DFT results

Task: estimate the r²SCAN result for B2 LuMg (Pm-3m).
Answer: density 6.44 g/cm³, energy above competing phases -6 meV/atom, cohesive energy 3.07 eV/atom and states at Fermi level 1.00 per eV per atom

Q: What does r²SCAN give for Zn3TiZr2 (R-3m)?
A: The density is 6.76 g/cm³, the energy above competing phases is 56 meV/atom, the cohesive energy is 3.66 eV/atom and the states at Fermi level is 0.51 per eV per atom.

Q: What does r2SCAN+U give for CoAsO4 (I41md)?
A: The density is 6.12 g/cm³.

In experiments on BiOF (P4/nmm), the density is 9.1 g/cm³ (E0_1 type).
Task: estimate the r2SCAN+rVV10 result for zavaritskite (bismuth oxide fluoride).
Answer: density 9.45 g/cm³, energy above competing phases -33 meV/atom and cohesive energy 4.11 eV/atom

Task: estimate the r²SCAN result for AlCo2Sc (Fm-3m).
Answer: density 6.00 g/cm³, energy above competing phases 4 meV/atom, cohesive energy 4.69 eV/atom and states at Fermi level 0.30 per eV per atom

Task: estimate the r²SCAN result for KCsCl2F2 (I4mm).
Answer: density 3.02 g/cm³, energy above competing phases 23 meV/atom and cohesive energy 2.97 eV/atom

Task: estimate the r²SCAN result for AlCoZr (P-62m).
Answer: density 6.25 g/cm³, energy above competing phases 17 meV/atom, cohesive energy 5.18 eV/atom and states at Fermi level 0.70 per eV per atom

Q: What does r²SCAN give for PdPt7 (Fm-3m)?
A: The density is 20.08 g/cm³, the energy above competing phases is -1 meV/atom and the cohesive energy is 5.50 eV/atom.

Task: estimate the r²SCAN result for Al2InY (P4/mmm).
Answer: density 5.12 g/cm³, energy above competing phases 65 meV/atom and states at Fermi level 0.37 per eV per atom

Q: What does r²SCAN give for Ru3P2 (P-3m1)?
A: The density is 8.81 g/cm³, the energy above competing phases is -40 meV/atom, the cohesive energy is 5.68 eV/atom and the states at Fermi level is 0.44 per eV per atom.

Task: estimate the r2SCAN+rVV10 result for BeOsTh (P4/nmm).
Answer: density 13.07 g/cm³, energy above competing phases 86 meV/atom, cohesive energy 6.52 eV/atom and states at Fermi level 0.45 per eV per atom

Task: estimate the r²SCAN result for La3N2 (Immm).
Answer: density 6.51 g/cm³, energy above competing phases 48 meV/atom and states at Fermi level 0.61 per eV per atom

Q: What does PBEsol give for Al3ZnCa2 (R-3m)?
A: The density is 3.08 g/cm³ and the states at Fermi level is 0.54 per eV per atom.

In the lab, MgGeN2 (Pna21) shows a density of 4.41 g/cm³ (X-ray density, X-ray powder diffraction).
Q: What does r2SCAN+rVV10 give for MgGeN2 (I-42d)?
A: The density is 4.45 g/cm³, the energy above competing phases is 26 meV/atom and the cohesive energy is 4.63 eV/atom.

Task: estimate the r2SCAN+rVV10 result for InKTe2 (I4/mcm).
Answer: density 5.01 g/cm³, energy above competing phases -98 meV/atom and cohesive energy 3.03 eV/atom

Q: What does r²SCAN give for WTi2 (P-3m1)?
A: The density is 9.50 g/cm³.

As measured, Sr2TiO4 (I4/mmm) has a density of 4.7 g/cm³.
Q: What does r²SCAN give for Ruddlesden-Popper strontium orthotitanate?
A: The density is 5.01 g/cm³, the energy above competing phases is -11 meV/atom and the cohesive energy is 6.15 eV/atom.

Q: What does r²SCAN give for Rh5MnMg2B2 (P4/mbm)?
A: The density is 8.28 g/cm³, the energy above competing phases is -28 meV/atom, the cohesive energy is 5.21 eV/atom and the states at Fermi level is 0.30 per eV per atom.

Task: estimate the r2SCAN+rVV10 result for PdPtP4 (P21/c).
Answer: density 7.05 g/cm³, energy above competing phases 65 meV/atom and cohesive energy 4.71 eV/atom

Q: What does r²SCAN give for TlPdBa2 (P-3m1)?
A: The density is 6.58 g/cm³, the cohesive energy is 3.03 eV/atom and the states at Fermi level is 0.84 per eV per atom.

When KNbO3 (orthorhombic, Amm2) is measured, the density is 4.617 g/cm³.
Task: estimate the r²SCAN result for rhombohedral potassium niobium oxide (R3m).
Answer: density 4.59 g/cm³, energy above competing phases -65 meV/atom and cohesive energy 5.94 eV/atom

Q: What does r2SCAN+rVV10 give for PdK3As (Cmcm)?
A: The density is 2.99 g/cm³, the energy above competing phases is 63 meV/atom, the cohesive energy is 2.38 eV/atom and the states at Fermi level is 0.26 per eV per atom.

As measured, PbS (galena, Fm-3m) has a density of 7.58 g/cm³.
Q: What does r²SCAN give for PbS (P63/mmc)?
A: The density is 7.34 g/cm³ and the energy above competing phases is 67 meV/atom.

Q: What does PBEsol give for Ga2InTlBa (I-4m2)?
A: The density is 7.66 g/cm³ and the states at Fermi level is 0.20 per eV per atom.

Q: What does r²SCAN give for LiAlS2 (lithium aluminum disulfide) (R-3m)?
A: The density is 2.55 g/cm³ and the energy above competing phases is 73 meV/atom.

Task: estimate the r²SCAN result for BaTaNbO6 (Pmc21).
Answer: density 6.75 g/cm³, energy above competing phases 1 meV/atom and cohesive energy 6.92 eV/atom

In the lab, MgS (Fm-3m) shows a cohesive energy of 739 kJ/mol, or 3.83 eV per atom (heats of formation). In the lab, MgS (cubic, Fm-3m) shows a density of 2.68 g/cm³ (298 K).
Q: What does r2SCAN+rVV10 give for MgS (magnesium sulphide) (P63/mmc)?
A: The density is 2.23 g/cm³, the energy above competing phases is 68 meV/atom and the cohesive energy is 4.08 eV/atom.

Task: estimate the r²SCAN result for Ru2TcSc (Fm-3m).
Answer: density 9.42 g/cm³, cohesive energy 5.83 eV/atom and states at Fermi level 0.529 per eV per atom

Task: estimate the r2SCAN+rVV10 result for AuKTe (Pmma).
Answer: density 6.13 g/cm³, energy above competing phases 13 meV/atom and cohesive energy 3.13 eV/atom

Q: What does r²SCAN give for AuLuO2 (R-3m)?
A: The density is 10.74 g/cm³, the energy above competing phases is 58 meV/atom and the cohesive energy is 5.78 eV/atom.

Q: What does r2SCAN+rVV10 give for KHTeO3 (P1)?
A: The density is 3.69 g/cm³, the energy above competing phases is 47 meV/atom and the cohesive energy is 3.76 eV/atom.

Task: estimate the r2SCAN+rVV10 result for SnPb3Se3I2 (P3m1).
Answer: density 6.98 g/cm³, energy above competing phases 25 meV/atom and cohesive energy 3.27 eV/atom